Calculated properties

| Compound | Symmetry | System | Method | Remark | Calculated band-gap energy [eV] | expt. |
|---|---|---|---|---|---|---|
| intermetallic Sr2In3Bi2 | No. 12 | - | r2SCAN | - | 0.00 | - |
| intermetallic Ni5Cu(101) surface | No. 123 | 7.2-Å-thick slab | HSE06 | - | 0.00 | - |
| CaPdBN | P4/nmm | (100) surface, 13.1 Å film | HSE06 | - | 0.31 | - |
| Sn3GeSi2 | No. 8 | - | HSE06 | doubtful | 0.21 | - |
| intermetallic Pd3Ag2Sn(010) surface | No. 65 | 12.3-Å-thick slab | PBEsol | - | 0.00 | - |
| AuBiO2 | - | (001) film, about 12 Å thick (on the ordered crystal's own axes) | PBEsol+D3(BJ) | - | 1.41 | - |
| Cu2ZrTeS2 | C2/m | - | HSE06 | - | 0.72 | - |
| ordered GeSe0.75Te0.25 | No. 11 | nanosheet, 2L | HSE06 | - | 1.50 | - |
| intermetallic MnAgAl2(110) surface | No. 123 | 3.9-Å-thick slab | HSE06 | - | 0.00 | - |
| InGa2P2Sb | No. 44 | - | HSE06 | - | 0.88 | - |
| intermetallic Hf5In3 | - | film with its surfaces parallel to the (110) planes, around 11 Å thick, {100} surface in the parent cubic setting, substitutional Ga on the outermost In sites | HSE06 | - | 0.00 | - |
| intermetallic AuGa(11-20) surface | No. 194 | 9.6-Å-thick slab | HSEsol | - | 0.00 | bulk AuGa (B31, Pnma): band gap = 0 eV (a metal, no gap) |